Calculated properties

r2SCAN+rVV10 run on (111)B-oriented GaAs with a clean 2×2 surface, neutral Se atom on As's site, slab model with a 1.66 nm² lateral cell (remark: includes a rearrangement of the surface) finished: mean length of the Se atom's bonds to the host (in the top atomic layer (a site that bears an adatom)) = 2.51 Å